DFT results

r²SCAN predicts that Ru at the Σ9 (221)[1-10] symmetric tilt grain boundary in fcc Ir (substitutional at Ir site, 4.51 solute atoms/nm²) has a minimum Ru-Ir distance of 2.66 Å, a min. Ru-Ru interatomic distance, d_min of 2.72 Å, a Bader-analysis charge state of the ruthenium solute (negative = electrons gained) of 0.37 e and a solute-induced expansion normal to the boundary (relative to the clean boundary) of -0.02 Å.